DFT-LDA gives PbCd6S7 in R3m (remark: doubtful) a hole eff. mass (directional harmonic avg.) of 1.201 m_e.